We ran DFT-r2SCAN on RhNaF6 (C2/m, #12) and found that its magnetic moment is 0.25 μB/atom.
When KCuZrF7 (Cmcm) is calculated with r2SCAN+U, the magnetic moment is 0.00 μB/atom.
When Ni5PtZn2 (Cmmm) is calculated with DFT-r2SCAN, the magnetic moment is 0.35 μB/atom.
When C16H12Cl4CuN2O5 (P-1, #2) is calculated with r2SCAN+rVV10, the magnetic moment is 0.03 μB/atom.
When LaY2Bi2 (P4/mbm) is calculated with r2SCAN+rVV10, the magnetic moment is 0.00 μB/atom.
When RaPuP2O8 (C2/c, #15) is calculated with DFT-r2SCAN, the magnetic moment is 0.33 μB/atom.
We ran r2SCAN+U on PtFeLi4O6 (C2, #5) and found that its magnetic moment is 0.33 μB/atom.
We ran DFT-r2SCAN on RhCo2 (C2/m, #12) and found that its magnetic moment is 1.63 μB/atom.